MoReS3Se (P3m1), uniaxial [1-100] strain of +3%, laterally clamped | r2SCAN | density of electronic states g(E) within roughly 0.2 eV on either side of the Fermi level 0.487 states/eV per atom
Ca3La3Sn2 (Pmmm), -4.5% (001) biaxial strain | PBE+D3(BJ) | density of electronic states g(E) within roughly 0.2 eV on either side of the Fermi level 0.991 states/eV per atom
PtNi3Ge4 (Pm), +0.5% biaxial strain in the (100) plane | PW91 | density of electronic states g(E) within roughly 0.2 eV on either side of the Fermi level 0.367 states/eV per atom
CuBeP (P4/nmm) | WC | density of electronic states g(E) within roughly 0.2 eV on either side of the Fermi level 0.155 states/eV per atom
SrBeTiPb2 (P4/nmm), on the lattice of CaBeTiPb2 | r²SCAN+rVV10 | density of electronic states g(E) within roughly 0.2 eV on either side of the Fermi level 0.311 states/eV per atom | spin polarization near the Fermi level -1.90 % | maximum site-projected spin moment 1.350 Bohr magnetons
alpha-calcium metal | PBEsol | density of electronic states g(E) within roughly 0.2 eV on either side of the Fermi level 1.290 states/eV per atom | intraband plasma frequency ωp (isotropic average) 4.078 eV | orientationally averaged ρλ figure of merit 11.93 10⁻¹⁶ Ω m²
EuTe (Fm-3m), +1% uniaxial strain along [111] | PBEsol (remark: doubtful) | density of electronic states g(E) within roughly 0.2 eV on either side of the Fermi level 0.728 states/eV per atom | spin polarization near the Fermi level 83.40 %
Hf2W (Cmmm) | r2SCAN | density of electronic states g(E) within roughly 0.2 eV on either side of the Fermi level 1.265 states/eV per atom
CaO6Ru2Zr (R32) | PBE | density of electronic states g(E) within roughly 0.2 eV on either side of the Fermi level 0.517 states/eV per atom | spin polarization near the Fermi level -64.14 % | maximum site-projected spin moment 0.742 Bohr magnetons
Ni2GeSi (P21/m), -2.4% biaxial strain in the (001) plane | PBEsol | density of electronic states g(E) within roughly 0.2 eV on either side of the Fermi level 0.311 states/eV per atom | energy relative to the unstrained structure 13.69 meV atom⁻¹ | avg. in-plane stress (+ = tension) -7.202 GPa
As2Cl2MoTa (Cm), +2.4% uniaxial strain parallel to [001] | LDA | density of electronic states g(E) within roughly 0.2 eV on either side of the Fermi level 0.505 states/eV per atom
COSc2 (P-6m2) | PBE | density of electronic states g(E) within roughly 0.2 eV on either side of the Fermi level 0.067 states/eV per atom